Calculated properties

Calculations on CaLa3Se4 (space group Cmmm) with r2SCAN+D3(BJ) yield a density of states within about 0.4 eV of the Fermi energy of 0.511 states/eV per atom.

Calculations on a thin (100)-oriented layer of Hf2IrSi2 (about 8 Å thick (on the ordered crystal's own axes), with Ni for the outermost Ir) with vdW-DF2 yield a density of states within about 0.2 eV of the Fermi energy of 0.820 states/eV per atom.

Calculations on sulfur replacing selenium in P2Se (space group P2_1/m) (1 in 8) with BEEF-vdW yield a substitution energy E_sub of -0.22 eV.

Calculations on the (001) surface of LiAlH4 (space group I41/a) (7.8 Å film) with HLE16 yield a theoretical electronic band gap of 5.52 eV.

Calculations on a neutral nickel antisite on the platinum site (next to 2 Fe, 6 Ni and 4 Pt) in FePt3Ni2 (space group Cmmm) (36-atom cell, from the pure elements) with r2SCAN+rVV10 (remark: doubtful: it includes the strain energy of another functional's geometry) yield an E_f of 0.46 eV.

Calculations on a (010) slab of Sc3PTe (space group P2_1/m) (7.8 Å film) with HSE06 yield a density of states within about 0.2 eV of the Fermi energy of 0.540 states/eV per atom.

With rMS-RPBEl, we obtain for a two-dimensional (2D) nanosheet of CoTeS (space group P3m1) (2 layers) (remark: doubtful) a work function of 4.39 eV.

Calculations on a thin (110)-oriented layer of TiTaMnIr (about 9 Å thick, with Pt for the outermost Ir) with HSE06 yield a work function of 4.65 eV.

With r2SCAN+rVV10, we obtain for a two-dimensional (2D) nanosheet of TiMn2S6 (space group C2/m) (2 layers) a largest local magnetic moment (spin contribution) of 3.064 Bohr magnetons.

With HISS, we obtain for Ti4CoAl3 (space group Cm) a density of states within about 0.2 eV of the Fermi energy of 0.452 states/eV per atom.

Calculations on a (110) slab of ScAgF4 (space group P2_1/c) (9.7 Å film) with HSE06 yield a γ_surf of 0.41 J m-2.

With r2SCAN+rVV10, we obtain for NbPtCu2Ni2 (space group Imm2) a density of states within about 0.4 eV of the Fermi energy of 0.578 states/eV per atom.